Crystal & Case & Method & Remark & Result \\
\hline
a-HfO$_2$ (OH coverage 6.7 nm⁻²) after Ru(dmbd)(CO)$_3$(g) → Ru(dmbd)(CO)$_2$(ads) + CO(g) & reaction Ru(dmbd)(CO)2* + H2 → RuH(CO)2(dmbd·H)*, 1.19 nm² slab cell, gas phase at 10 Pa & transition-state theory on r2SCAN+rVV10 & not checked against measurements; one patch of a glass that a learned potential made; the precursor's own reaction is doubtful & log10 of the prefactor of the reaction from the adsorbed state in s⁻¹ at 250 °C 11.1; decadic logarithm of the rate coefficient in s⁻¹ for reaction out of the adsorbed state at 250 °C -3.8 \\
clean TiN(100) & reaction [C8H17S]* + Ru(tmm)(CO)3 → [C8H17S]Ru(tmm)(CO)2* + CO (Ru(tmm)(CO)3 = tricarbonyl(trimethylenemethane)ruthenium) at a full inhibitor layer of 1-octanethiol (bound by OctSH → C8H17S* + ½ H2; 5.6 per nm²), less one molecule per cell,, 1.78 nm² slab cell, gas phase at 10 Pa & transition-state theory on optB88-vdW//r2SCAN+rVV10 & not checked against measurements; from a constrained structure, not a true saddle; its electronic state is in doubt; the reference layer relaxed to a lower form; with estimated vibrations & Arrhenius activation energy at 250 °C, relative to the adsorbed state 3.35 eV; decadic logarithm of the rate coefficient in s⁻¹ for reaction out of the adsorbed state at 250 °C -21.0 \\
clean tungsten (110) surface & reaction CH3S* + H2 → MeSH + H* at a full inhibitor layer of methanethiol (bound by MeSH → CH3S* + ½ H2; 8.1 per nm²), supercell area of 1.48 nm² & RPBE//r2SCAN+rVV10 & r2SCAN+rVV10 missed its lab check on layers' densities and losses; a higher saddle may lie on the way & E$_a$ from the adsorbed state 1.57 eV; apparent activation energy relative to the separated reactants 1.64 eV \\
amorphous SiO2 with 4.1 OH per nm² & reaction O-H* + Ru(EtCp)2 → O-Ru(EtCp)* + EtCpH (Ru(EtCp)2 = bis(ethylcyclopentadienyl)ruthenium) at a full inhibitor layer of (dimethylamino)dimethyl(3,3,3-trifluoropropyl)silane (bound by SiMe2(C2H4CF3)(NMe2) + H* → SiC5H10F3* + C2H7N; 2.1 per nm²), 1.45 nm² cell, gas at 10 Pa & transition-state theory on rev-vdW-DF2//r2SCAN+rVV10 & not checked against measurements; an unconfirmed saddle; one patch of a glass that a learned potential made; the slab has a lower form; with estimated vibrations & Arrhenius activation energy at 250 °C, relative to the adsorbed state 2.86 eV; decadic logarithm of the rate coefficient in s⁻¹ for reaction out of the adsorbed state at 250 °C -16.5; lg(k$_{rev}$/s⁻¹), T = 250 °C 6.3; lg of the reactive collision probability at the surface at 250 °C -29.3 \\